[Boltzmann equation in r2SCAN+U] delafossite silver ferrite (space group R-3m, No. 166): share of the lattice thermal conductivity that is tunnelling between modes at 300 K by the Boltzmann equation in r2SCAN+U = 0.68 %, mean width of the phonons, as a share of their frequency, at 300 K by the Boltzmann equation in r2SCAN+U = 1.73 %
[DFT-r2SCAN] Rb4PaO5 (space group I4), (001) surface: surface energy = 0.3 J/m²
[r2SCAN+DMFT at 600 K with a fixed double counting, paramagnetic, with an assumed rate for phonons] GaCo4Fe7 (space group P-1, No. 2): resistivity at 600 K by DMFT = 91 μΩ cm, paramagnet's Seebeck coefficient at 600 K by DMFT = -3 μV/K
[DFT-r2SCAN] InPdSm (space group P-62m, No. 189): phonon-limited resistivity at 300 K along the best direction in r2SCAN, with any correction for spin-orbit coupling = 42.30 μΩ cm